* AuSi2Sb2 in C2/c: PET-OMat-S (machine-learned potential) (remark: doubtful: it relaxed to a cell whose proportions differ from the given one's by over 8%) heat of formation 0.14 eV per atom
* Na3As (sodium arsenide) in Fm-3m: r2SCAN meta-GGA (remark: without LO-TO splitting) ω_max(Γ) 186 cm-1